DFT results

## α-quartz SiO2 [P3221], P on Si's site next to a vacancy of O, charge 0, spin 1/2, about C1 symmetry, nucleus: O with 2 Si at 1.62 to 1.64 Å, 1.64 Å from the atom with the most spin
DD-PBE0 on HSE06 geometries results
isotropic hyperfine parameter a for ¹⁷O: -41.8 MHz
axial component of the ¹⁷O hyperfine tensor, (A∥ − A_iso)/2: -3.24 MHz
nuclear quadrupole coupling constant of ¹⁷O: -5.80 MHz
spin-up minus spin-down electron count in the atom's Voronoi cell: 0.022 electrons

## α-Al2O3 [R-3c], N on O's site next to N on O's site, charge +2, spin 1, about C1 symmetry, nucleus: O with 4 Al at 1.85 to 2.01 Å, 3.24 Å from the atom with the most spin
PBEsol on HSE06 geometries results
isotropic hyperfine parameter a for ¹⁷O: -5.17 MHz
axial component of the ¹⁷O hyperfine tensor, (A∥ − A_iso)/2: -3.14 MHz
nuclear quadrupole coupling constant of ¹⁷O: 2.01 MHz
spin-up minus spin-down electron count in the atom's Voronoi cell: 0.036 electrons

## ferroelectric orthorhombic hafnium(IV) oxide, V_{O}–V_{Hf}, charge -1, spin 1/2, on the O site with 3 Hf at a mean 2.10 Å, about C1 symmetry, nucleus: O with 3 Hf at 2.08 to 2.71 Å and 1 O at 2.22 Å, with the most spin
DD-PBE0 on HSE06 geometries results
remark: this charge is never the stable one; the electron may be partly the host's own
isotropic hyperfine parameter a for ¹⁷O: -39.9 MHz
axial component of the ¹⁷O hyperfine tensor, (A∥ − A_iso)/2: -107 MHz
nuclear quadrupole coupling constant of ¹⁷O: -11.0 MHz
spin-up minus spin-down electron count in the atom's Voronoi cell: 0.682 electrons